Computed values

## BaSrZr2As4O16 (space group C2/m, #12)
DFT-HSE06 results
remark: doubtful: the cell and its end members may not have kept one structure
BaZrAs2O8–SrZrAs2O8 mixing energy (C2/m endmembers as reference): 3.468 meV per atom